{"formula": "amorphous InGaZnO4", "case": "O atom (bonded to 1 In, 1 Ga and 1 Zn; to 1 In, 1 Ga and 2 Zn without the defect; 2.19 Å from the defect) at an O vacancy (charge +2; the missing O was bonded to 1 In, 1 Ga and 1 Zn; nearest metals Zn at 2.0 Å, Ga at 2.3 Å, In at 2.5 Å, Ga at 3.1 Å and Ga at 3.3 Å)", "xc": "LAK on r2SCAN geometries", "remark": "such values missed their lab check; a learned potential made the glass", "¹⁷O quadrupolar coupling constant C_Q [MHz]": 3.80}
{"formula": "a-HfO2 (6.7 OH/nm²)", "case": "H2 adsorbed on a full inhibitor layer of ethanol (bound by EtOH + OH* → C2H5O* + H2O; 5.9 per nm²), A = 1.19 nm² per cell", "xc": "r2SCAN+rVV10", "remark": "one patch of a glass that a learned potential made; the reference surface relaxed to a lower form", "difference in cell dipole moment, after minus before adsorption (positive if its positive end points outward) [e Å]": -0.01, "zero-point energy (ZPE) contribution to the adsorption energy [eV]": 0.09, "entropy of adsorption in the harmonic approximation at 250 °C and 1 bar [J/(mol K)]": -97}
{"formula": "3C-SiC (F-43m) with Ga on 1.56% of the Si sites (7.6×10²⁰ cm⁻³)", "case": "periodic array of neutral dopants, at the undoped r2SCAN lattice, no spin-orbit coupling", "xc": "LAK on r2SCAN geometries", "remark": "the same calculation in HSE06 missed its lab check", "m_opt (pristine host, rigid-band model, equal hole density) [m0]": 0.692, "unscreened ħω_p (undoped host, rigid bands, same hole concentration) [eV]": 1.23}
{"formula": "Ir", "sg": "Fm-3m", "case": "oxygen diffusing interstitially", "xc": "r2SCAN+rVV10 + harmonic transition-state theory on rescaled r2SCAN geometries and vibrations", "remark": "the same calculation in r2SCAN missed its lab check on diffusivities; most of the impurity would be trapped at vacancies, so a measured diffusivity would be lower", "log₁₀[D(100 °C)/(m² s⁻¹)]": -40.3, "log₁₀[D(400 °C)/(m² s⁻¹)]": -25.1, "log₁₀[D(800 °C)/(m² s⁻¹)]": -18.0, "apparent activation energy of the diffusion coefficient at 400 °C [eV]": 2.54, "base-10 logarithm of the Arrhenius prefactor for diffusion in m²/s at 400 °C": -6.1}
{"formula": "iPr-amd adsorbed on Al-terminated θ-CuAl2(001)", "case": "iPr-amd: N,N'-diisopropylacetamidinate", "xc": "rev-vdW-DF2", "adsorbate net charge from Bader charge analysis [e]": -1.01, "ΔΦ_ads at an area of 1.83 nm² per adsorbate [eV]": -0.66, "highest harmonic vibrational frequency of the adsorbate [cm^-1]": 3119}
{"formula": "cristobalite-like GeSe2", "sg": "I-42d, tetragonal", "case": "gadolinium substituting for germanium", "xc": "r2SCAN+rVV10", "Gd–Se nearest-neighbour bond length for charge +1 [angstrom]": 2.74, "Gd displacement from the ideal lattice site, charge state +1 [angstrom]": 2.03, "Gd–Se nearest-neighbour bond length for charge 0 [angstrom]": 2.71, "Gd displacement from the ideal lattice site, charge state 0 [angstrom]": 0.59, "Gd–Se nearest-neighbour bond length for charge -1 [angstrom]": 2.75, "Gd displacement from the ideal lattice site, charge state -1 [angstrom]": 0.04}
{"formula": "bare W(110)", "case": "Mo(CO)6 adsorbed on a full inhibitor layer of pyrrole (bound by pyrrole → C4H4N* + ½ H2; 4.7 per nm²), 1.48 nm² cell, gas at 10 Pa", "xc": "transition-state theory on optB88-vdW//r2SCAN+rVV10", "remark": "not checked against measurements; with estimated vibrations", "log₁₀ of the equilibrium fractional surface coverage of the undissociated molecule at 250 °C, reactions excluded": -5.7}
{"formula": "pair of neutral Xe and Lu atoms in vacuum", "case": "lowest electronic state found, head-on collision, vs. center-of-mass energy", "xc": "scalar-relativistic Hartree-Fock", "remark": "not checked against measurements", "r_min at 1 eV [angstrom]": 2.894, "r_min at 3 eV [angstrom]": 2.431, "r_min at 10 eV [angstrom]": 2.016, "r_min at 30 eV [angstrom]": 1.667, "r_min at 100 eV [angstrom]": 1.300, "r_min at 300 eV [angstrom]": 1.008}
{"formula": "Cu2O(100) with 5.6 bridging OH per nm² (a model of copper's native oxide)", "case": "reaction O-H* + Ru(C6H6)(chd) → O-Ru(chd)(C6H6·H)* (Ru(C6H6)(chd) = (benzene)(1,3-cyclohexadiene)ruthenium), 1.43 nm² cell, gas at 10 Pa", "xc": "transition-state theory on r2SCAN+rVV10", "remark": "this method missed its lab check on sticking probabilities; a lower path may exist; with estimated vibrations", "log10 of the prefactor of the reaction from the adsorbed state in s⁻¹ at 250 °C": 11.6, "log10[k(250 °C)/s⁻¹] for the adsorbed precursor state reacting": -4.3}
{"formula": "Rh-Al compound RhAl", "sg": "Pm-3m", "case": "freestanding 2.95 nm (110) film, 14-atomic-layer-thick film", "xc": "RPBE on rescaled r2SCAN geometries", "remark": "not checked against measurements", "energy ΔE above the bulk crystalline phase (T = 0 K) [eV per atom]": 0.092, "energy relative to bulk, normalised to the nominal surface area (T = 0 K) [J m-2]": 1.59}
{"formula": "gaseous Rh(CO)(NO)⁺", "case": "doublet, cation of: carbonyl(nitrosyl)rhodium", "xc": "ωB97X-D3(BJ)", "E_ZPE [eV]": 0.394, "harmonic frequency of the softest vibrational mode [cm^-1]": 65, "highest harmonic frequency [cm^-1]": 2287}
{"formula": "4H-SiC (P63mc) doped with 7.6×10²⁰ cm⁻³ Al (1.56% of the C sublattice)", "case": "charge-neutral periodic doping, hexagonal site bonded to 4 silicon atoms, cell fixed to the undoped r2SCAN lattice, dopant site symmetry 3m, no spin-orbit interaction", "xc": "TASK on r2SCAN geometries", "remark": "not checked against measurements; another form is close in energy, and other methods may prefer it", "total moment μ_tot per dopant [Bohr magnetons]": 1, "local magnetic moment of Al [Bohr magnetons]": 0.15, "local magnetic moment on the neighbors of Al [Bohr magnetons]": 0.20}
{"formula": "the gas-phase ion-pair formation e⁻ + PdCp → Pd⁺ + Cp⁻ + e⁻", "xc": "r2SCAN-D4//ωB97X-D3(BJ)", "remark": "not checked against measurements; a structure keeps a stray imaginary mode", "thermodynamic threshold (T = 0 K) [eV]": 8.76}
{"formula": "CNCO(ads) → CN(ads) + CO(ads) on Ru(10-15)", "xc": "rev-vdW-DF2", "remark": "not checked against measurements", "surface reaction energy ΔE, each adsorbate in its own cell [eV]": -1.60}
{"formula": "Si3H8 on Si-terminated tetragonal MoSi2(112) with 12.1 preadsorbed O atoms per nm²", "case": "in-plane cell area 1.24 nm²", "xc": "rev-vdW-DF2", "remark": "this method missed its lab check on clean surfaces; the surface itself rearranges; the layer has a lower arrangement that the search missed; may include a further rebuilding of the surface; it binds differently on the clean surface", "weakening of adsorption relative to the clean surface (positive if weaker) [eV]": -0.22}
{"formula": "α-cristobalite SiO2(101) with 2.4 OSiMe3 and 2.4 OH per nm²", "case": "O atom (in a molecule with no bond to the surface; bonded to H and C; accepting an H bond from O, donating an H bond to O) of intact adsorbed EtOH, coverage 0.61 per nm²", "xc": "r2SCAN+rVV10", "remark": "one of several forms of this termination", "bonded O–H distance [angstrom]": 0.97, "bonded O–C distance [angstrom]": 1.44, "H···A distance as acceptor A in O–H···A [angstrom]": 1.70, "H-bond distance between its own H and the accepting O atom [angstrom]": 1.98, "height above the topmost non-hydrogen atom of the adsorbate-free surface [angstrom]": -1.9}